Simulation summary

Calculations on V_O with 2 N substituting for 2 adjacent O, near the amorphous SiO2/amorphous InGaZnO4 interface (within non-crystalline InGaZnO4, 2.2 Å from interface no. 1) with HSE (remark: one site in one model; this method missed its lab check) yield an isotropic hyperfine coupling constant A_iso of the 14N nucleus with the most spin density, charge state +1 of 33.0 MHz.
With HSE, we obtain for a NH2-treated Ga dangling bond (N3 back-bonded) near the SiO2/GaN interface on the polar faces (0.6 Å deep in GaN, interface 1, Ga-face (0001) GaN/SiO2) (remark: one site in one model; the passivant also bonds to other atoms; its depth differs with its charge; this method missed its lab check) an isotropic hyperfine coupling constant A_iso of the 14N nucleus with the most spin density, charge state +1 of 29.7 MHz.
Calculations on a near-interface V_Ga at Al2SiO5/GaN(0001) (GaN (0001) Ga-face against Al2SiO5, interface 1, 6.1 Å into GaN, site bonded to 4 N) with HSE (remark: one site in one model; this method missed its lab check) yield an isotropic hyperfine coupling constant A_iso of the 14N nucleus with the most spin density, charge state -2 of 38.3 MHz.
With HSE, we obtain for N_O with added F near the a-Al2O3/a-InGaZnO4 interface (within non-crystalline InGaZnO4, 0.2 Å from interface no. 1) (remark: one site in one model; its depth differs with its charge; this method missed its lab check) an isotropic hyperfine coupling constant A_iso of the 14N nucleus with the most spin density, charge state +3 of 41.8 MHz.